Calculations on CH₂C(C)CHC* dissociation into CH₂CCHC* and C* on Ru(0001) with 9.8 preadsorbed O atoms per nm² (1.02 nm² cell) with RPBE//rev-vdW-DF2 (remark: the layer rearranges into a higher form than its reference, and a lower one may exist; the barrier may be too high, as the path starts above the reactants' lowest state) yield a barrier height from the adsorbed reactant to the transition state of 2.09 eV and a reverse activation energy relative to the separately adsorbed products of 0.94 eV.
With optB88-vdW//rev-vdW-DF2, we obtain for SiH₂OC(CH₃)(CHC(CH₃)(O))* → SiH₂* + acac* on Mo(110) (acac: acetylacetonate) (remark: the same calculation in rev-vdW-DF2 missed its lab check) a barrier height from the adsorbed reactant to the transition state of 0.05 eV.
With rev-vdW-DF2, we obtain for COOH* → COH* + O* on Rh(111) (remark: this method missed its lab check) a barrier height from the adsorbed reactant to the transition state of 1.54 eV.